baddeleyite-type hafnium(IV) oxide, beryllium on the hafnium site (BeHf), spin state with total moment 0 μB for defect charge 0 and 1 μB for defect charge -1, metastable form of the defect at charge -1 by r2SCAN + one-dimensional multiphonon theory with HSE06 coupling (remark: it has rearranged away from the named sites; the same atoms are lower as another defect; one charge is never the lowest (negative U); the carrier changes its orbital on the way; one vibration describes it poorly; the host also self-traps holes; from an extrapolated curve; other routes probably dominate; such values missed their lab check badly, and real capture can be far faster) -> direct multiphonon capture cross-section at 300 K (hole capture at charge -1) 3e-24 cm²